DFT results

Task: estimate the HSE06 hybrid DFT result for PbSrBa₂O in #123 (+1.2% biaxial strain in the (001) plane).
Answer: computed direct band gap 0.184 eV

Q: What does DFT (PBE) give for ScSn2TaO6 in Pmm2?
A: The E_f is -2.32 eV atom⁻¹.

Task: estimate the DFT (PBE) result for Cu2SnP2Cl2 in Fmm2.
Answer: E_f -0.21 eV atom⁻¹

Task: estimate the PET-OMat-S (machine-learned potential) result for GeSi₂O₆ in #5 (+3% uniaxial strain along [100]).
Answer: average volume per atom 13.9 Å^3/atom